## Nb3BrCl7 in Cm, No. 8
r2SCAN+rVV10 results
average Nb Bader charge: 1.58 e
average Br Bader charge: -0.45 e
average Cl Bader charge: -0.61 e

## ordered NiGe0.5Si0.5 in P21/m, No. 11
r²SCAN results
average Ni Bader charge: -0.34 e
average Ge Bader charge: 0.17 e
average Si Bader charge: 0.51 e

## C8H9NO9Zn in P-1, No. 2
r2SCAN+rVV10 results
average N Bader charge: 0.35 e
average H Bader charge: 0.46 e
average Zn Bader charge: 1.47 e
average C Bader charge: 0.48 e
average O Bader charge: -1.09 e

## FrI2F in P4/mmm, No. 123
r2SCAN+rVV10 results
average Fr Bader charge: 0.88 e
average I Bader charge: -0.04 e
average F Bader charge: -0.81 e